First-principles data

Within r2SCAN, a (01-12)-oriented Cu3O2 surface (space group No. 166) (top layer O, then 2 Cu) is found to have a workfunction of 5.69 eV. Within RPA+ on r2SCAN's orbitals, N migration by the vacancy mechanism in BeO (wurtzite, on O's site, paired with a vacancy of O, charge -1) (remark: At the highest saddle the closed shell isn't the lowest electronic state; this method missed its lab check) is found to have an E_mig (within the (0 0 1) plane) of 5.35 eV.